Simulation summary

Crystal; Symmetry; Method; Result
monoclinic Ta2O3(SeO3)2; #14; r2SCAN; formation energy -2.0 eV per atom
orthorhombic Co5Ni; #38; r2SCAN; "mean Bader basin volume (Co) 10.6 Å³; mean Bader basin volume (Ni) 10.8 Å³"
orthorhombic Cs2Ag2ZrS4; #21; r2SCAN+rVV10; formation energy -1.2 eV per atom
monoclinic C7H8BrNO2S; #14; r2SCAN+rVV10; "energy above hull 279 meV/atom; cohesive energy 4.61 eV/atom; density 1.93 g/cm³"
tetragonal Y2Ni4PtGe3; #115; r2SCAN; "plasma frequency 4.42 eV; rms Fermi velocity 4.29 ×10⁵ m/s; resistivity times mean free path 11.2 ×10⁻¹⁶ Ω m²; lowest plasma frequency 3.06 eV; highest plasma frequency 4.97 eV; resistivity times mean free path along best axis 9.01 ×10⁻¹⁶ Ω m²"
tetragonal Nb4Ru4Ir5; #87; r2SCAN; "mean Bader charge (Nb) 1.40 e; mean Bader charge (Ru) -0.33 e; mean Bader charge (Ir) -0.86 e"
monoclinic MgIn4Ga; #12; r2SCAN; "interband ε2 (3 eV) 4.6; interband ε2 (5 eV) 0.93"
monoclinic Na3Ag2Sn4; #12; r2SCAN; "reflectance (450 nm) 60 %; reflectance (550 nm) 57 %; reflectance (633 nm) 51 %; reflectance (650 nm) 51 %"